2D heterostructure PtO2/WSeS; r2SCAN+rVV10; interface binding energy 17.7 meV/Å^2; interlayer distance d 2.98 angstrom; interfacial dipole 0.0916 eV
2D heterostructure PtS2/MoxW1−xS2 (x = 0.25); r2SCAN+rVV10; interface binding energy 16.1 meV/Å^2; interlayer distance d 3.41 angstrom; interfacial dipole 0.0182 eV
ZnPS3 on MoS2; r2SCAN+rVV10; interface binding energy 16.0 meV/Å^2; interlayer distance d 3.41 angstrom; interfacial dipole -0.0973 eV
2D heterostructure WSeS/PtTeS; r2SCAN+rVV10; interface binding energy 16.4 meV/Å^2; interlayer distance d 3.28 angstrom; interfacial dipole -0.141 eV
2D heterostructure MoTe2/HfNCl; r2SCAN+rVV10; interface binding energy 14.3 meV/Å^2; interlayer distance d 3.63 angstrom; interfacial dipole 0.110 eV
2D heterostructure PtSeS/PtTeS; r2SCAN+rVV10; interface binding energy 15.4 meV/Å^2; interlayer distance d 3.22 angstrom; interfacial dipole -0.0968 eV
2D heterostructure Sb2Te2Se/antimonene; r2SCAN+rVV10; interface binding energy 13.8 meV/Å^2; interlayer distance d 3.61 angstrom; interfacial dipole -0.00926 eV
2D heterostructure HfS2/PtO2; r2SCAN+rVV10; interface binding energy 15.5 meV/Å^2; interlayer distance d 3.00 angstrom; interfacial dipole -0.0458 eV
2D heterostructure SnSe2/WSSe; r2SCAN+rVV10 (remark: unreliable, as it has next to no gap); interface binding energy 15.1 meV/Å^2; interlayer distance d 3.52 angstrom; interfacial dipole 0.0438 eV
ZrSSe on PtTeSe; r2SCAN+rVV10; interface binding energy 14.5 meV/Å^2; interlayer distance d 3.37 angstrom; interfacial dipole 0.0422 eV
In2Se3-tet on ZrSSe; r2SCAN+rVV10; interface binding energy 13.1 meV/Å^2; interlayer distance d 3.45 angstrom; interfacial dipole -0.116 eV
2D heterostructure MoSe2/WTeSe; r2SCAN+rVV10; interface binding energy 17.4 meV/Å^2; interlayer distance d 3.52 angstrom; interfacial dipole 0.0116 eV
2D heterostructure WSe2/ZrS2; r2SCAN+rVV10; interface binding energy 15.7 meV/Å^2; interlayer distance d 3.43 angstrom; interfacial dipole -0.117 eV
ZrS2 on GeS; r2SCAN+rVV10; interface binding energy 16.7 meV/Å^2; interlayer distance d 3.17 angstrom; interfacial dipole 0.262 eV
HfSeS on PtSeTe; r2SCAN+rVV10 (remark: unreliable, as it has next to no gap); interface binding energy 14.3 meV/Å^2; interlayer distance d 3.56 angstrom; interfacial dipole 0.134 eV
2D heterostructure BiTeBr/WSe2; r2SCAN+rVV10 (remark: unreliable, as it has next to no gap); interface binding energy 12.7 meV/Å^2; interlayer distance d 3.49 angstrom; interfacial dipole 0.0580 eV